First-principles data

Li on Hf's site in monoclinic HfO2 (space group P21/c) (net spin 0 μB at charge -1 and 1 μB at charge -2, in a metastable form at charge -2) was studied in r²SCAN (remark: one charge is never the lowest (negative U); one vibration describes it poorly; such values missed their lab check), where its effective phonon frequency ħΩ for charge state -1 in the -1/-2 configuration coordinate diagram equals 85 meV, its mean number of phonons emitted (Huang–Rhys factor) on relaxing in charge state -2 from the charge -1 geometry equals 110 and its effective phonon frequency ħΩ for charge state -2 in the -1/-2 configuration coordinate diagram equals 33 meV.
S on O's site in InGaZnO4 (space group P2/m) (with its cations ordered, on the O site with 2 Ga + 2 Zn neighbours at a mean 2.03 Å, net spin 0 μB at charge +2 and 1 μB at charge +1, in a metastable form at charge +2) was studied in r²SCAN (remark: one charge is never the lowest (negative U); one charge would lose its carrier to a band; one vibration describes it poorly; such values missed their lab check), where its effective phonon frequency ħΩ for charge state +2 in the +2/+1 configuration coordinate diagram equals 31 meV and its effective phonon frequency ħΩ for charge state +1 in the +2/+1 configuration coordinate diagram equals 21 meV.